Computed values

| compound | space group | method | result |
|---|---|---|---|
| Sb2Se2S | R-3m | r²SCAN+rVV10 | density 5.50 g/cm³; energy above competing phases 24 meV/atom; cohesive energy 3.09 eV/atom |
| Ba2NiZrO6 | Fm-3m | r²SCAN | net moment 0.00 μB/atom |
| K4BaP2Se | I4/mcm | r²SCAN | energy of formation -0.90 eV/atom |
| NaPbBi | P-6m2 | r²SCAN+rVV10 | density 8.14 g/cm³; cohesive energy 2.31 eV/atom; states at Fermi level 0.712 per eV per atom |
| Ti2AlB2 | R-3m | r²SCAN | density 3.97 g/cm³; cohesive energy 5.84 eV/atom; states at Fermi level 0.278 per eV per atom |
| Ca4F7 | Immm | r²SCAN+rVV10 | volume 14.6 Å³/atom |
| Ru3OsB8 | Pmm2 | time-dependent LDA | main peak of electron energy loss by TDDFT 27.8 eV |
| Cs2KBi | P63/mmc | r²SCAN+rVV10 | density 4.13 g/cm³; energy above competing phases 11 meV/atom; cohesive energy 1.79 eV/atom |
| RaAcPt2 | I41/amd | r²SCAN | energy of formation -0.94 eV/atom |
| Ca2OsH6 | Fm-3m | r²SCAN | density 4.89 g/cm³; energy above competing phases -257 meV/atom; cohesive energy 3.63 eV/atom |
| K3RhGe | P21/m | r²SCAN | density 2.12 g/cm³; energy above competing phases 17 meV/atom; cohesive energy 2.64 eV/atom; states at Fermi level 0.46 per eV per atom |
| MgCuP | Pnma | r²SCAN | electronic permittivity 13.28 |
| K3TlF4 | R3m | HSE06 | calculated least direct gap 5.22 eV |
| HgO2 | Pnnm | r²SCAN | energy of formation 0.04 eV/atom |
| Ag2CdI4 | I-4 | HSE06 | calculated least direct gap 2.88 eV |
| SrSnN2 | P63/mmc | r²SCAN | density 6.80 g/cm³; energy above competing phases 85 meV/atom; cohesive energy 4.06 eV/atom |
| Nb2Se | P4/nmm | r²SCAN | net moment 0.00 μB/atom |
| Zr2VO5(PO4) | Aem2 | PBEsol | density 3.75 g/cm³ |
| zinc aluminate spinel | Fd-3m | r²SCAN | electronic permittivity 3.22; lowest optical vibration at Γ 193 cm⁻¹; highest vibration at Γ, with the longitudinal shift 830 cm⁻¹ |
| GeSiAs2O7 | P1 | r²SCAN+rVV10 | density 3.51 g/cm³; cohesive energy 5.04 eV/atom |
| 2H-lead(II) iodide | - | PBEsol, with HSE06's band energies | momentum relaxation time of holes 9 fs; hole mobility from full matrix elements, along the best axis 24 cm²/(V s); holes' density-of-states mass on HSE06's bands 0.58 mₑ; hole mobility along c, where the crystal is tetragonal, trigonal or hexagonal 23 cm²/(V s); size of the Seebeck coefficient with 10¹⁸ holes per cm³, by that model 420 μV/K; weighted hole mobility, the mobility times the density-of-states mass to the power 3/2 10 cm²/(V s) |
| NaBa2TcH6 | P-3m1 | a learned potential, which relaxed it where DFT didn't | volume, as a learned potential alone relaxes it 15.30 Å³ per atom; formation energy, as a learned potential alone relaxes it -0.389 eV per atom; energy above rivals, as a learned potential alone relaxes it 70 meV per atom |
| AcNi4Ge | P-6m2 | r²SCAN | net moment 0.00 μB/atom |
| RuSi4P4 | P1 | r²SCAN | energy of formation -0.41 eV/atom |